Simulation summary

At the PET-MAD-S 1.6 (machine-learned potential) level, Al2SbAsS6Se2 [P1, triclinic] shows a V/N of 26.3 Å³ per atom.
At the MN12-L level, CoCdCsH6 [P312, trigonal] (pressurized to 9 GPa) shows an electron band mass of 1.19 m₀.
At the DFT (LDA) level, Pt6IrFe [I4/mmm, tetragonal] (+2% (001) biaxial strain) shows a V/N of 14.4 Å³ per atom.
According to DFT-r2SCAN, CuRh2Pd2 [Cmcm, orthorhombic] has a density of states N(E) averaged over approximately E_F ± 0.2 eV of 1.525 states/eV per atom.
At the DFT-r2SCAN level, IrAl2 [Fm-3m] (+1% uniaxial strain along [111]) shows a calculated energy gap of 0.00 eV.
According to rVV10, triclinic tetrathiafulvalene (C6H4S4) (pressurized to 0.5 GPa) has a calculated smallest valence-to-conduction band gap at the same k-point of 1.525 eV.
According to DFT-PBEsol, Pb4Ni2Pt [R-3m, rhombohedral] has a density of states N(E) averaged over approximately E_F ± 0.2 eV of 0.468 states/eV per atom.
According to r²SCAN+rVV10, MnTi2Se3S3 [Cm, monoclinic] has a density of states N(E) averaged over approximately E_F ± 0.2 eV of 0.166 states/eV per atom, a DOS spin polarization near E_F of 60.45 % and a maximum local spin moment of 3.271 Bohr magnetons.
At the DFT-PBEsol level, SiGe3 [P3m1, trigonal] (+3% (0001) biaxial strain) shows a total energy per atom referenced to zero strain of 19.73 meV/atom and an average in-plane stress (σ_xx + σ_yy)/2 (tensile > 0) of 4.610 GPa.
At the DFT-r2SCAN level, VNi2AuS4 [P-42m, tetragonal] (lattice fixed to that of AgNi2VS4) shows a calculated energy gap of 0.00 eV.
According to DFT-r2SCAN, Li4OBr2 [I4/mmm] (+2% biaxial strain in the (110) plane) (remark: doubtful) has a directionally averaged hole effective mass (harmonic mean) of 2.302 m₀.
At the MACE-MPA-0 (machine-learned potential) level, anatase-type ZrO2 [I41/amd, tetragonal] shows a relative energy E_rel (reference: P3121 structure) of -304.5 meV/atom.
At the DFT-r2SCAN level, Co3Mo2 [R-3m, rhombohedral] (lattice fixed to that of Fe2Co3) shows an average nearest-neighbor distance ⟨d_NN⟩ of 2.429 angstrom and a mean distance between the molybdenum site and the 8 closest atoms of 2.457 angstrom.
According to DFT-HSE06, Cu2Ru2Co3 [C2/m, monoclinic] (remark: doubtful: it includes the strain energy of another functional's geometry) has a ΔH_f of 0.17 eV/atom.
At the HSE06+D3 level, Xe [P63/mmc, hexagonal] (pressurized to 6 GPa) shows an electron band mass of 0.46 m₀.
According to PET-MAD-S 1.6 (machine-learned potential), RhIn2 [Fm-3m] has an incompressibility of 102 GPa.
At the DFT-r2SCAN level, Hf2TaPtSi4 [Pmm2] shows a mass per unit volume of 10.83 g/cm^3, an average nearest-neighbor distance ⟨d_NN⟩ of 2.563 angstrom, a lattice constant a of 3.847 angstrom, a unit cell dimension b of 6.904 angstrom, a cell parameter along the c axis of 4.878 angstrom and a mean distance between the platinum site and the 6 closest atoms of 2.496 angstrom.
At the vdW-DF3-opt2 level, Al3Te2Se2 [C2/m, monoclinic] ((100) plane strained biaxially by +1.5%, remaining dimensions unchanged) shows a density of states N(E) averaged over approximately E_F ± 0.2 eV of 0.234 states/eV per atom.
According to DFT-r2SCAN, ZnCoIr2 [C2/m, monoclinic] (120° spin-spiral state) has a density of states N(E) averaged over approximately E_F ± 0.4 eV of 1.013 states/eV per atom and a maximum local spin moment of 1.864 Bohr magnetons.
At the SCAN level, GaCo2Ge [Fm-3m, cubic] (uniaxial [111] strain of +2.25%) shows a magnetic moment of 0.36 μ_B/atom.
At the AM05 level, PbTi5Si2 [I4/mcm, tetragonal] shows a density of states N(E) averaged over approximately E_F ± 0.4 eV of 1.165 states/eV per atom.
According to DFT-r2SCAN, Ga2Mn5C3 [R-3m, rhombohedral] (remark: doubtful: it includes the strain energy of another functional's geometry) has a ΔH_f of -0.12 eV/atom.
According to HSE06+D3, C4Cl4S3 [P-1, triclinic] (+1.5% (001) biaxial strain) has a calculated energy gap of 3.24 eV.
According to DFT-r2SCAN, Ni3Pt4Pd2Fe3 [P2/m, monoclinic] (remark: doubtful: it includes the strain energy of another functional's geometry) has a ΔH_f of -0.24 eV/atom.